Computed values

| compound | space group | system | theory | remark | result |
|---|---|---|---|---|---|
| TaPt4S10 | C2/m, no. 12 | -3% biaxial strain in the (100) plane, other dimensions held | GFN1-xTB (tight binding) | - | electronic DOS in a window of about ±0.4 eV centered on the Fermi energy 0.272 states/eV per atom |
| monoclinic sodium hydroxide | - | +0.75% biaxial strain in the (010) plane | PBEsol | doubtful | directional harmonic mean hole mass ⟨1/mh*⟩⁻¹ 1.294 mₑ |